Q: What does GGA-PBE give for rock-salt thulium monoarsenide?
A: The formation energy is -1.5 eV/atom.
Experimentally, TmAs (Fm-3m) has a formation enthalpy of -72.8 kcal/mol (NaCl structure).

Task: estimate the vdW-DF-cx result for Hg₃Se₂Br₂ (space group C2/m).
Answer: formation energy -0.3 eV/atom